Simulation summary

r²SCAN+rVV10 predicts that the band of the Hf-Cl stretch of Cl bonded to Hf (the lower in wavenumber of 2 such; one mode per cell) at the reacting site after the step O-HfCl3* + N2H4 → O-HfCl2(NHNH2)* + HCl (earlier: HfCl4 binds at O-H and loses Cl as HCl) on α-cristobalite SiO₂(101) surface with 4.9 single silanol groups per nm² (simulation cell of 1.6 nm²) (remark: the product may have lower forms) has an average length of the stretching bonds of 2.415 Å and an axial component of the bond's Cartesian interatomic force constant of 9.5 eV/Å².

PBEsol gives the band of the Si-H stretch of SiH bonded to two Cl and Si (one mode per cell) at the reacting site after the step SiHCl3(g) → SiHCl2* + Cl* (at two bonded surface atoms (bare Si and bare Si)) on H-terminated Si(110) (apart from the reaction site) (simulation cell of 1.3 nm²) (remark: the product may have lower forms) an average length of the stretching bonds of 1.491 Å.